When unstrained YPt2B2C (LuNi2B2C type, I4/mmm) is measured, the band gap is 0 eV (a metal, no gap). YPt2B2C (I4/mmm) (-1% uniaxial strain along [001]) was studied in mBEEF, where its computed band gap equals 0.00 eV. Within r2SCAN+rVV10, CoCuNb2 (I4/mmm) (uniaxial strain ∥ [110]: -1.5%) is found to have a density of electronic states g(E) within roughly 0.2 eV on either side of the Fermi level of 0.818 states/eV per atom, an energy relative to the unstrained structure of 2.935 meV per atom and a uniaxial stress (tension positive) of -4.408 GPa. Within r2SCAN-L, InLu4Pd5 (P4/mmm) (at the lattice parameters of Sc4Pd5In) is found to have a computed band gap of 0.00 eV. Within r2SCAN meta-GGA, VMoCu14 (Imm2) is found to have an atomic volume of 12.0 Å³/atom. Within DFT (PBEsol), GeSiY (P-6m2) (P-6m2 atomic arrangement with 100% mixed pairs) is found to have an atomic volume of 19.8 Å³/atom. Within DFT-LDA, AgAuPt6 (P4/mmm) is found to have a density of electronic states g(E) within roughly 0.2 eV on either side of the Fermi level of 0.908 states/eV per atom. PdTi (Pm-3m) (at 16 GPa) was studied in HSE03, where its computed band gap equals 0.00 eV. Al2PtSc6 (P-62m) was studied in LAK (remark: doubtful: it includes the strain energy of another functional's geometry), where its formation energy from the elements equals -0.56 eV atom⁻¹. Ag4Ni5 (I4/mmm) (at the lattice parameters of Pd5Ag4) was studied in PBEsol+DMFT, where its largest long-lived d-shell local moment in the paramagnetic state equals 0.585 Bohr magnetons, its max. d-shell μ_inst equals 1.033 Bohr magnetons and its mass enhancement factor equals 3.881. Within r2SCAN meta-GGA, ordered In0.625Ga0.375P (C2/m) is found to have an atomic volume of 19.3 Å³/atom. Within MACE-MPA-0 (machine-learned potential), SrPtPb (P63/mmc) is found to have an atomic volume of 26.7 Å³/atom. Ir2MgSn2 (P4/nmm) was studied in r2SCAN meta-GGA (remark: doubtful), where its density of electronic states g(E) within roughly 0.2 eV on either side of the Fermi level equals 0.293 states/eV per atom. Within DFT (PBEsol), La12In3Al (P4/mmm) is found to have an incompressibility of 44 GPa. CaSScSe (R3m) was studied in SevenNet-0 (machine-learned potential), where its formation energy from the elements equals -1.89 eV atom⁻¹. La3MgO (Pmmm) was studied in HISS, where its atomic volume equals 27.9 Å³/atom. Within r2SCAN+D3(BJ), C12H10Cl2HgN2O4 (P-1) (at 1.5 GPa) is found to have a longest N–neighbour distance in the first coordination sphere of 1.336 Å and a volume change of -7.456 %. LaP4ScY2 (Cmmm) was studied in r2SCAN meta-GGA, where its ρ equals 4.374 g/cc and its mean nearest-neighbor separation equals 2.793 Å. Within HSE06 hybrid DFT, CoCuNi2Sn4 (P3m1) (under +1.12% shear between [0001] and [11-20]) is found to have a density of electronic states g(E) within roughly 0.2 eV on either side of the Fermi level of 0.418 states/eV per atom, an energy relative to the unstrained structure of 0.513 meV per atom and a shear stress σs of 0.843 GPa. Within DFT-LDA, AlAsGaSb (P3m1) is found to have a lowest q = 0 optical phonon frequency ν_opt (minus sign if imaginary) of 48.59 cm⁻¹. CoIr2Mo (Cmcm) ((001) plane strained biaxially by -0.75%) was studied in SG4, where its atomic volume equals 13.1 Å³/atom. LaO4Ta (Cmc21) (under +1.5% shear between [001] and [100]) was studied in r2SCAN meta-GGA, where its energy relative to the unstrained structure equals 1.009 meV per atom and its shear stress σs equals 1.562 GPa. Within WC, BrCl6Cs (C2/m) (remark: doubtful) is found to have an electron band mass of 0.63 m_e. GaRh2Sc (Cmcm) was studied in DFT (PBEsol), where its atomic volume equals 15.2 Å³/atom. Within r2SCAN meta-GGA, FeIr2Mo (P4/mmm) is found to have a θD from elastic constants of 494.3 K. Within rVV10, C4H5BrClN3 (P-1) ((001) plane strained biaxially by +4.5%) (remark: doubtful) is found to have a hole conductivity effective mass (directional harmonic mean) of 2.368 m_e. Within r2SCAN+D3(BJ), Nb2GeSTe (P3m1) is found to have a density of electronic states g(E) within roughly 0.2 eV on either side of the Fermi level of 0.436 states/eV per atom. Within SG4, Pb2Cd3SeTe4 (I4mm) (on the lattice of Pb2Zn3SeTe4) is found to have a density of electronic states g(E) within roughly 0.2 eV on either side of the Fermi level of 0.201 states/eV per atom. Within PET-OMat-S (machine-learned potential), Zr4V2Ge5 (Ibam) is found to have a formation energy from the elements of -0.70 eV atom⁻¹. Within LDA+U+SOC, GdO4V (I41/amd) ((100) plane strained biaxially by -1.5%) is found to have a computed band gap of 3.08 eV. Within r2SCAN meta-GGA, Co3CuTi2 (R-3m) (remark: doubtful) is found to have a density of electronic states g(E) within roughly 0.2 eV on either side of the Fermi level of 0.933 states/eV per atom, a degree of spin polarisation around EF of -28.54 %, a GH of 63.57 GPa, an aggregate Young's modulus Y (VRH) of 168.8 GPa, a C11 of 316.9 GPa and a C12 of 128.1 GPa. CrHf2Mn (Fm-3m) (-3% strain along [111], no Poisson relaxation) was studied in DFT-LDA, where its density of electronic states g(E) within roughly 0.2 eV on either side of the Fermi level equals 1.451 states/eV per atom, its average vF equals 3.507 10⁵ m/s, its degree of spin polarisation around EF equals -33.09 % and its maximum site-projected spin moment equals 1.074 Bohr magnetons. Within SevenNet-0 (machine-learned potential), Ba4Bi2MgN2Sr (Cmmm) (remark: without LO-TO splitting) is found to have a highest phonon wavenumber at q = 0 (without LO–TO splitting) of 479 cm⁻¹.